First-principles data

monoclinic silver phosphide Ag3P11 (Cm, No. 8), missing P atom, 4b lattice site, (x, y, z) = (0.33, 0.28, 0.27), growth limit where this defect forms most easily by r2SCAN with HSE06 band edges (remark: further charges may be stable) -> formation energy E_f of the defect with charge +1 for a Fermi level at the top of the valence band 0.71 eV, formation energy E_f of the defect with charge 0 for a Fermi level at the top of the valence band 1.71 eV, formation energy E_f of the defect with charge -1 for a Fermi level at the top of the valence band 2.43 eV
rhombohedral lithium terbium selenide LiTbSe2 (R-3m, No. 166), substitutional Mg on the Li site, growth conditions most conducive to defect formation by r2SCAN with HSE06 band edges (remark: further charges may be stable) -> formation energy E_f of the defect with charge +1 for a Fermi level at the top of the valence band -2.03 eV, formation energy E_f of the defect with charge 0 for a Fermi level at the top of the valence band 0.26 eV